Calculated properties

Formula & Symmetry & System & Method & Magnetic moment [μB per atom] \\
\hline
MnFe₃PtPd & Pmm2 & (110)-oriented surface, 6.4 Å thin film & DFT (PBEsol) & 2.12 \\
Fe₂Pd₃Ni & C2/m & (100)-oriented surface, 3.9 Å thin film & BEEF-vdW & 1.37 \\
Fe₃Al & P6₃/mmc & (10-11)-oriented surface, 9.0 Å thin film & hybrid DFT (HSE06) & 2.12 \\
MnS₂O₆F₂ & P-3 & sheet, 2 ML & r2SCAN+D3(BJ) & 0.45 \\
HfZr₂Cr₂N₅ & C2/m & (010)-oriented surface, 8.9 Å thin film & DFT (PBEsol) & 0.51 \\
Al₂V₂O₇ & C2/c & (001)-oriented surface, 4.8 Å thin film & DFT (r2SCAN) & 0.18 \\
TbPd₂Ge₂ & I4/mmm & (100)-oriented surface, 8.4 Å thin film & DFT (r2SCAN) & 1.22 \\
Fe3RuCo2Ni2 & Fmm2 & - & HISS & 2.00 \\